r2SCAN run on Hf4TlC3Bi (P21/m), (001) surface (remark: on (001), next to Tl) finished: barrier to splitting gaseous H2 in r2SCAN = 0.73 eV, transition-state energy for splitting H2 in r2SCAN = 0.73 eV, energy of H2's fragments side by side in r2SCAN = 0.02 eV
r2SCAN run on Ga2Ni (Immm), (011) surface, spin polarization neglected finished: work function = 4.30 eV
r2SCAN run on Cu2Se (P-3m1) finished: net magnetic moment = 0.00 μB per atom
r²SCAN+rVV10 run on Al2AuTe4 (P-3m1) finished: formation energy = -0.29 eV per atom
the study of adsorption in HSE06 (starting from r²SCAN's structures) run on Sc2Ba3O6 (I4/mmm), (001) surface, slab: large finished: adsorption energy of CO by HSE06 = -0.30 eV
r2SCAN run on Ba16LaCu7NpTe7O48 (Cmmm) finished: formation energy = -2.16 eV per atom
PBE0 run on YLuLi2O4 (I-4m2) finished: formation energy = -3.03 eV per atom
r2SCAN run on Au5Pd12La2 (R-3m) finished: elongation of the equilibrium shape = 1.07, flatness of the equilibrium shape = 1, share of the equilibrium shape on its main form of face = 27 %, mean surface energy of the equilibrium shape = 1.28 J/m², formation energy of a 5 nm particle = -0.220 eV per atom, sphericity of the equilibrium shape = 0.97
r2SCAN run on Nb8Ba5KCsO26 (P4/mmm) finished: volume = 15.9 Å³ per atom
r2SCAN run on Al4ZnP2Se4 (C222), (041) surface finished: surface energy = 0.64 J/m²
r2SCAN run on AlPt2Ba2 (Fdd2) finished: net magnetic moment = 0.00 μB per atom
r²SCAN+rVV10 run on CuCsS (Cmcm), (010) surface finished: semilocal ionisation energy = 2.80 eV, semilocal electron affinity = 1.06 eV
r²SCAN+rVV10 run on Be4ZnSe4S (P21), (20-1) surface finished: surface energy = 0.64 J/m²
r²SCAN+rVV10 run on Zr4Sc3Ge6Te (Pmmn) finished: volume = 19.6 Å³ per atom
r2SCAN run on Al7Ni2Mn7 (P4/mmm) (remark: the magnetic order is undecided) finished: largest atomic moment = 3.78 μB, magnetisation = 0.12 T, size of the spin polarisation at Fermi level = 6 %, lead of parallel spins over the best other order = -95 meV per magnetic atom
PBEsol run on Nb4ZnCd3O14 (C2) finished: volume = 12.6 Å³ per atom